crystal, symmetry, functional, theoretical min. direct gap [eV]
HfSeS, P-3m1, B3PW91, 2.173
ordered Zr0.5Ti0.5S1.75Se0.25, Cm, DFT-HSE06, 0.647
C7H9NO2S, P1, GW (G₀W₀@PBE), 6.527
ordered In0.2Al0.8P0.2Sb0.8, I-4, evGW0@r2SCAN, 2.106